Calculated properties

Formula  Case  Method  Remark  Harmonic wavenumber [cm-1]  Harmonic wavenumber with D in place of H [cm-1]
clean (2 × 1) Si(001) surface  band of the Si-Sn stretch of SnH3 bonded to Si (mixed with the motion of the slab's own bonds; one mode per cell) at the reacting site after the step SnH4(g) → SnH3* + H* (at the two atoms of one dimer (bare Si and bare Si)), simulation cell of 2.4 nm²  r2SCAN+rVV10  the product may have lower forms; less sure, as it couples to atoms that were held  381  365